Calculated properties

| formula | theory | remark | result |
|---|---|---|---|
| single Hf adatom on monolayer WSe₂ | r2SCAN+rVV10 | - | shortest distance to an Se atom at the transition state of the lowest-barrier hop 2.81 Å; Δz from the clean surface's topmost atom, at the saddle point of the hop with the lowest activation energy 2.17 Å; net Bader charge at the saddle point of the lowest-energy hopping path 0.60 e; magnitude of the adatom's Hirshfeld magnetic moment (spin only) at the easiest hop's transition state 1.49 μ_B |
| single Ti adatom on monolayer MoSe₂ | r2SCAN+rVV10 | the program warned about an electronic state | shortest distance to an Se atom at the most stable adsorption site 2.49 Å; adatom height at the lowest-energy site, relative to the outermost atom of the clean surface 1.58 Å; net Bader charge at the lowest-energy adsorption site 1.00 e; absolute Hirshfeld spin moment of the adatom at its most stable site 2.30 μ_B |